First-principles data

When a Si dangling bond (backed by two N and one O) with P in place of the Si near the interface of SiO2 on Si3N4 (0.7 Å deep in a-Si₃N₄, measured from interface 2) is calculated with r²SCAN (remark: one site in one model; one charge is only metastable; the glass itself may hold the carrier; the defect moves or rebonds away from this site; the same calculation in HSE06 missed its lab check), the transition level above valence band of amorphous Si3N4 (+2/+1) is -0.49 eV.